DFT results

| compound | case | method | remark | result |
|---|---|---|---|---|
| β-Si3N4(0001) with 6.0 NH2 and 6.0 NH per nm² | band of the symmetric Si-Cl stretch of Cl bonded to Si (mixed with the skeletal bend at SiH bonded to two Cl and N; one mode per cell) at the reacting site after the step N-H* + SiHCl3 → N-SiHCl2* + HCl, 1.5 nm² cell | r2SCAN+rVV10 | the product may have lower forms | mean bond distance of the stretching bonds 2.065 Å; Cartesian harmonic force constant k coupling the two atoms along their bond 13.0 eV/Å² |
| α-cristobalite SiO2(101) with 4.9 single silanols per nm² | band of the O-H stretch of OH bonded to Mg and Si (one mode per cell) at the reacting site after the step O-SiMe3* + MgCp2 → O-Mg(C5H5)* + Si(C5H5)Me3 (earlier: SiMe3(NMe2) binds at O-H and loses NMe2 as HNMe2), 1.6 nm² cell | PBEsol | the product may have lower forms | mean bond distance of the stretching bonds 0.976 Å |
| hydrogen-terminated germanium (111) with one hydrogen atom on every surface atom | band of the antisymmetric C-H stretch of CH3 bonded to N (the lower in wavenumber of 2 such; 9 modes per cell) at the reacting site after the step Ge-H* + Hf(NMe2)4 → Ge-Hf(NMe2)3* + HNMe2, 1.2 nm² cell | PBEsol | the product may have lower forms | mean bond distance of the stretching bonds 1.111 Å |
| amorphous InGaZnO4 with 6.9 OH per nm² | band of the O-H stretch of weakly hydrogen-bonded OH bonded to Ga (one mode per cell) at the reacting site before the step O-H* + HfCl4 → O-HfCl3* + HCl, 1.2 nm² cell | PBEsol | one small patch, and a learned potential made the glass | mean bond distance of the stretching bonds 0.985 Å |
| hydroxylated α-Al2O3(0001), with 15.3 bridging OH per nm² | band of the antisymmetric Si-C stretch of CH3 bonded to Si (mixed with the Al-O stretch of OH bonded to two Al; 2 modes per cell) at the reacting site before the step O-SiMe3* + Al2Me6 → O-Al2Me5* + SiMe4 (earlier: SiMe3(NMe2) binds at O-H and loses NMe2 as HNMe2), 1.4 nm² cell | rev-vdW-DF2 | - | mean bond distance of the stretching bonds 1.893 Å |
| Mo(110) with no preadsorbed species | band of the C-C stretch of CH bonded to two C and Mo (mixed with the bend of CH bonded to two C and Mo; bend of CH bonded to two C and two Mo; the 2nd highest in wavenumber of 3 such; 2 modes per cell) at the reacting site after the step aniline → NHPh* + H* (aniline dissociates at a bond to H), 1.1 nm² cell | rev-vdW-DF2 | the product may have lower forms | mean bond distance of the stretching bonds 1.449 Å |
| bare Ru(0001) | band of the C-O stretch of O bonded to C and Ru (the higher in wavenumber of 2 such; one mode per cell) at the reacting site before the step W(CO)5* → W(CO)4* + CO* (earlier: W(CO)6 dissociates at its bond to CO), 1.0 nm² cell | r2SCAN+rVV10 | - | mean bond distance of the stretching bonds 1.220 Å; Cartesian harmonic force constant k coupling the two atoms along their bond 57.1 eV/Å² |
| hydroxyl-terminated monoclinic HfO2(-111) with 2.3 terminal and 2.3 bridged OH per nm² | band of the C-C stretch of CH2 bonded to C and Si (mixed with the C-C stretch of CH3 bonded to C; rock of CH3 bonded to C; the lower in wavenumber of 2 such; one mode per cell) at the reacting site after the step O-H* + Si(nPr)Cl3 → O-Si(nPr)Cl2* + HCl, 1.3 nm² cell | rev-vdW-DF2 | the product may have lower forms | mean bond distance of the stretching bonds 1.533 Å |
| Si(001)-(2×1) surface covered with adsorbed hydrogen | band of the Ge-B stretch of BH2 bonded to Ge and Si (mixed with the twist of BH2 bonded to Ge and Si; one mode per cell) at the reacting site after the step BH3(g) + H* → BH2* + H2(g) (at a surface Ge atom next to Si), 2.4 nm² cell | rev-vdW-DF2 | the product may have lower forms | mean bond distance of the stretching bonds 1.979 Å |
| bare InAs(110) | band of the symmetric Mo-O stretch of O bonded to In and Mo (one mode per cell) at the reacting site after the step MoO2Cl2 → MoO2Cl* + Cl*, 1.6 nm² cell | PBEsol | the product may have lower forms | mean bond distance of the stretching bonds 1.724 Å |
| diamond C(111):H surface (one H per top-layer C) | band of the symmetric C-H stretch of CH3 bonded to N (6 modes per cell) at the reacting site after the step C-H* + Hf(NMe2)4 → C-Hf(NMe2)3* + HNMe2, 0.9 nm² cell | r2SCAN+rVV10 | the product may have lower forms | mean bond distance of the stretching bonds 1.102 Å; Cartesian harmonic force constant k coupling the two atoms along their bond 27.0 eV/Å² |
| Ir(111), with a quarter layer of O in fcc hollows (2×2) | band of the C-H stretch of CH2 bonded to two C (the 3rd highest in wavenumber of 3 such; one mode per cell) at the reacting site after the step Ru(EtCp)2 → C14H17Ru* + H* (Ru(EtCp)2 dissociates at a C-H bond of an ethyl's CH3), 1.0 nm² cell | PBEsol | the product may have lower forms | mean bond distance of the stretching bonds 1.123 Å |